{"compound": "C49 HfSi2", "space_group": "Cmcm", "method": "r2SCAN+rVV10//rev-vdW-DF2", "formation enthalpy at 298 K including harmonic vibrational contributions [eV per atom]": -0.592}
{"compound": "Pt3I8", "space_group": "P41212", "method": "optB88-vdW//rev-vdW-DF2", "remark": "not checked against measurements", "heat of formation at 298 K from solid platinum and I2 gas at 1 bar, with harmonic phonons [eV per atom]": -0.459}
{"compound": "niobium monophosphide", "space_group": "I4_1md", "method": "r2SCAN+rVV10//rev-vdW-DF2", "remark": "not checked against measurements", "harmonic formation enthalpy at 298 K relative to solid Nb and black P [eV per atom]": -1.124}
{"compound": "cobaltous iodide", "space_group": "C2/m", "method": "rev-vdW-DF2", "remark": "not checked against measurements; open d shells are described poorly without a U", "heat of formation at 298 K from solid cobalt and I2 gas at 1 bar, with harmonic phonons [eV per atom]": -0.270}
{"compound": "zirconium diphosphide", "space_group": "Pnma", "method": "optB88-vdW//rev-vdW-DF2", "remark": "not checked against measurements", "harmonic formation enthalpy at 298 K relative to solid Zr and black P [eV per atom]": -1.021}
{"compound": "platinum(III) bromide", "space_group": "R-3", "method": "RPBE//rev-vdW-DF2", "remark": "not checked against measurements", "heat of formation at 298 K from solid platinum and Br2 gas at 1 bar, with harmonic phonons [eV per atom]": -0.206}
{"compound": "ZrBr3", "space_group": "P63/mcm", "method": "rev-vdW-DF2", "remark": "not checked against measurements; has imaginary modes; open d shells are described poorly without a U", "heat of formation at 298 K from solid zirconium and Br2 gas at 1 bar, with harmonic phonons [eV per atom]": -1.624}
{"compound": "Pd5B2", "space_group": "C2/c", "method": "r2SCAN+rVV10//rev-vdW-DF2", "remark": "not checked against measurements; counts from a falsely ferromagnetic state of an element", "formation enthalpy at 298 K including harmonic vibrational contributions [eV per atom]": -0.279}
{"compound": "ScI3", "space_group": "R-3", "method": "rev-vdW-DF2", "remark": "not checked against measurements", "heat of formation at 298 K from solid scandium and I2 gas at 1 bar, with harmonic phonons [eV per atom]": -1.569}
{"compound": "Ti3P-type Ta3Si", "method": "RPBE//rev-vdW-DF2", "formation enthalpy at 298 K including harmonic vibrational contributions [eV per atom]": -0.439}
{"compound": "diboron trioxide-I", "method": "rev-vdW-DF2", "remark": "not checked against measurements; has imaginary modes", "harmonic-phonon reaction enthalpy for formation from α-boron and O2 gas (298 K, 1 bar) [eV per atom]": -2.445}
{"compound": "boron subphosphide", "space_group": "R-3m", "method": "optB88-vdW//rev-vdW-DF2", "remark": "not checked against measurements", "harmonic formation enthalpy at 298 K relative to α-B and black P [eV per atom]": -0.303}
{"compound": "nickel disilicide", "space_group": "Fm-3m", "method": "rev-vdW-DF2", "formation enthalpy at 298 K including harmonic vibrational contributions [eV per atom]": -0.325}
{"compound": "Zr2Al3", "space_group": "Fdd2", "method": "RPBE//rev-vdW-DF2", "formation enthalpy at 298 K including harmonic vibrational contributions [eV per atom]": -0.515}
{"compound": "SiB3", "space_group": "Imma", "method": "rev-vdW-DF2", "remark": "not checked against measurements", "formation enthalpy at 298 K including harmonic vibrational contributions [eV per atom]": -0.041}
{"compound": "cubic scandium dodecaboride", "method": "r2SCAN+rVV10//rev-vdW-DF2", "remark": "not checked against measurements; counts from a magnetic state of an element, which rev-vdW-DF2 finds nonmagnetic", "formation enthalpy at 298 K including harmonic vibrational contributions [eV per atom]": -0.235}
{"compound": "orthorhombic dicobalt silicide", "method": "RPBE//rev-vdW-DF2", "remark": "a lower electronic state may exist", "formation enthalpy at 298 K including harmonic vibrational contributions [eV per atom]": -0.398}
{"compound": "BN", "space_group": "P-6m2", "method": "rev-vdW-DF2", "remark": "not checked against measurements", "harmonic-phonon reaction enthalpy for formation from α-boron and N2 gas (298 K, 1 bar) [eV per atom]": -1.294}
{"compound": "Ni31Si12", "space_group": "P321", "method": "RPBE//rev-vdW-DF2", "formation enthalpy at 298 K including harmonic vibrational contributions [eV per atom]": -0.464}
{"compound": "CrB-type ZrAl", "method": "r2SCAN+rVV10//rev-vdW-DF2", "formation enthalpy at 298 K including harmonic vibrational contributions [eV per atom]": -0.527}
{"compound": "Cu2Al3", "space_group": "P-3m1", "method": "optB88-vdW//rev-vdW-DF2", "formation enthalpy at 298 K including harmonic vibrational contributions [eV per atom]": -0.180}
{"compound": "Pd6P", "space_group": "P21/c", "method": "rev-vdW-DF2", "remark": "not checked against measurements; counts from a falsely ferromagnetic state of an element", "harmonic formation enthalpy at 298 K relative to solid Pd and black P [eV per atom]": -0.299}
{"compound": "NbCl5", "space_group": "C2/m", "method": "r2SCAN+rVV10//rev-vdW-DF2", "remark": "not checked against measurements; has imaginary modes", "heat of formation at 298 K from solid niobium and Cl2 gas at 1 bar, with harmonic phonons [eV per atom]": -1.560}
{"compound": "tetrachlorotitanium", "space_group": "P2_1/c", "method": "RPBE//rev-vdW-DF2", "remark": "not checked against measurements; has imaginary modes", "heat of formation at 298 K from solid titanium and Cl2 gas at 1 bar, with harmonic phonons [eV per atom]": -1.568}